1. Ru (elemental ruthenium) [No. 194], H-O pair (interstitial H and interstitial O), 96-site supercell, pair separation 3.21 Å, 1 common host neighbor, H coordinated by 6 Ru and O by 4 Ru: r2SCAN (remark: not checked against measurements) binding energy (positive if they attract) -0.063 eV
2. Cu (copper) [No. 225], Co-C pair (Co on Cu's site and interstitial C), separated by 1.77 Å, 4 host atoms adjacent to both, 5 Cu around C, 108-site supercell: RPBE on rescaled r²SCAN geometries (remark: not checked against measurements; the functionals find different magnetic states) binding energy (positive if they attract) 0.882 eV